Fe4Co3Ni (P4/mmm) by DFT-PBE (remark: doubtful: it includes the strain energy of another functional's geometry) => E_form 0.0 eV atom⁻¹
SnReS4 (P3m1) by DFT (LDA) => N(E) within ~0.2 eV of EF 0.492 states/eV per atom, spin polarization near the Fermi level 55.03 %, maximum spin magnetic moment on a single atom 0.665 μ_B
PtPdNi2Si4 (Pm) by PET-OMat-S (machine-learned potential) => mean atomic volume 14 A^3/atom
GeTiO3 (P4mm) by DFT-PBEsol => mean atomic volume 12 A^3/atom